Computed values

LuRbO2 (R-3m) / DFT-r2SCAN / mh* (ab plane) 1.3 mₑ / effective mass of holes in the c direction 11 mₑ